Simulation summary

Formula  Space group  Theory  Highest polar LO phonon frequency [cm-1]
ZrTa(PO4)3  R3c  r2SCAN  1270